Computed values

formula  system  functional  remark  result
gaseous phosphorus trichloride (PCl3)  P atom (bonded to 3 Cl), isolated molecule  all-electron r2SCAN ΔSCF on r2SCAN+rVV10 geometries  -  core-level P 2p3/2 binding-energy shift (relative to P bonded to 3 H in gaseous PH3) 2.66 eV
clean C54-TiSi$_2$(001) slab  P atom (bonded to 3 Cl, and to Ti of the surface) of intact adsorbed PCl3, coverage 0.64 per nm²  PBEsol ΔSCF on r2SCAN+rVV10 geometries  not checked against measurements; the thin slab distorts; the surface is metastable, as it has a lower form; at best metastable, as a reacted form is lower  core-level P 2p3/2 binding-energy shift (relative to P bonded to 3 Cl in gaseous PCl3, after adding the adsorbate-free surface's work function) -4.01 eV